DFT results

Within DFT (PBEsol), InGaAs2 (Cm) (+0.8% uniaxial strain along [010]) is found to have a V/N of 25.4 Å^3/atom. Mo3ReS8 (P-6m2) (at 1.5 GPa) was studied in SCAN, where its DOS within ~0.4 eV of E_F equals 0.232 states/eV per atom. Y5InN6 (P2/m, monoclinic) was studied in PET-MAD-S 1.6 (machine-learned potential) (remark: without LO-TO splitting), where its maximum zone-center phonon frequency (no LO-TO splitting) equals 575 1/cm. La3ScGe3 (P-6m2, hexagonal) (at p = 1.5 GPa) was studied in DFT-LDA, where its lattice parameter along the a axis equals 4.571 Å, its unit cell dimension c equals 10.15 Å, its crystal density equals 6.143 g cm⁻³, its average nearest-neighbor distance ⟨d_NN⟩ equals 2.901 Å, its shortest La–neighbor distance in the first coordination shell equals 2.977 Å and its first-shell La bond distance (max.) equals 3.335 Å. CuPd2AuSn2 (P-3m1, trigonal) was studied in DFT (PBE), where its formation energy equals -0.24 eV/atom. Within r2SCAN meta-GGA, HfZr3Ti2N6 (Cm) (+1% biaxial strain in the (001) plane) is found to have a DOS within ~0.4 eV of E_F of 0.381 states/eV per atom, a strain-induced change in total energy of 3.594 meV per atom and a mean in-plane stress (negative in compression) of 5.039 GPa. Within r2SCAN meta-GGA, ordered Ta0.5Nb0.5N (C2/m, monoclinic) (at p = 3 GPa) is found to have a first-shell Ta bond distance (max.) of 2.244 Å and a volumetric strain of -0.933 %. BaFe2TiO6 (R3, rhombohedral) (+1% strain applied along the [0001] axis) was studied in DFT (PBEsol), where its V/N equals 11.6 Å^3/atom. Within DFT (PBEsol), La2BiAlO6 (I4/m, tetragonal) is found to have a crystal density of 7.529 g cm⁻³, an average nearest-neighbor distance ⟨d_NN⟩ of 2.049 Å, a lattice parameter along the a axis of 5.737 Å, a unit cell dimension c of 8.171 Å and an average Bi-site bond length (6 nearest neighbors) of 2.296 Å. Within PBE+D3(BJ), ordered Cd0.5Hg0.5Se (R3m, rhombohedral) ((0001) plane strained biaxially by -2%) is found to have a strain-induced change in total energy of 5.975 meV per atom and a mean in-plane stress (negative in compression) of -1.575 GPa. ordered Sc0.5In0.5N (R-3m, rhombohedral) (-1.2% strain applied along the [1-100] axis) was studied in DFT (PBE), where its static dielectric constant κ equals 47.3. Within DFT-LDA, AlB3N4 (Imm2) (at 4.5 GPa) is found to have a calculated electronic band gap of 1.80 eV. CrTaN2 (Cm, monoclinic) was studied in AM05 (remark: not the ground state), where its DOS within ~0.2 eV of E_F equals 0.650 states/eV per atom, its average Fermi velocity equals 3.120 10⁵ m/s, its spin polarization near the Fermi level equals 39.03 % and its largest on-site spin moment equals 1.788 μ_B. Within MACE-MPA-0 (machine-learned potential), AgCuAl2 (Pmm2, orthorhombic) (+1.5% strain applied along the [001] axis) is found to have a strain-induced change in total energy of 0.871 meV per atom and a uniaxial stress (tension positive) of 1.182 GPa. ordered In0.75Ga0.25Te0.875S0.125 (Amm2, orthorhombic) (-2% strain applied along the [100] axis) was studied in r2SCAN meta-GGA, where its V/N equals 31.0 Å^3/atom. zinc blende cadmium telluride (F-43m, cubic) (ε_biax = -3% in the (001) plane, all other strains zero) was studied in DFT (PBEsol), where its strain-induced change in total energy equals 19.58 meV per atom and its mean in-plane stress (negative in compression) equals -3.073 GPa. Within r2SCAN meta-GGA, CsNiVF6 (Imma, orthorhombic) is found to have a largest on-site spin moment of 1.840 μ_B. Pt3NiAl4 (R3, rhombohedral) ((0001) plane strained biaxially by +0.5%) was studied in EAM (force field) (remark: without LO-TO splitting), where its maximum zone-center phonon frequency (no LO-TO splitting) equals 317 1/cm. Within DFT (PBEsol), Ga2InN3 (P-3m1, trigonal) is found to have a Hill-averaged shear modulus G_H of 121.5 GPa, a Young's modulus (Voigt–Reuss–Hill average) of 305.3 GPa, a C11 of 389.7 GPa, a C12 of 139.3 GPa and a C13 of 94.28 GPa. Pb2TiSnO6 (I4/m, tetragonal) was studied in DFT (PBE), where its V/N equals 13.4 Å^3/atom. Within EAM (force field), α-iron (Fmmm symmetry prior to relaxation) is found to have a B_0 of 179 GPa. Experimentally, Fe (Im-3m) has a bulk modulus of 168.3 GPa (300 K). Within DFT-LDA, CoAl2 (P-3m1) (spins alternating (10-10) planes) is found to have a magnetization M of 0.00 μ_B/atom. K3Cl2Br (P-6m2) (P-6m2 order with 25% unlike pairs) was studied in DFT-LDA (remark: doubtful: it includes the strain energy of another functional's geometry), where its formation energy equals -2.17 eV/atom. Y2GeSnO7 (Cm, monoclinic) was studied in MACE-MPA-0 (machine-learned potential) (remark: without LO-TO splitting), where its maximum zone-center phonon frequency (no LO-TO splitting) equals 809 1/cm.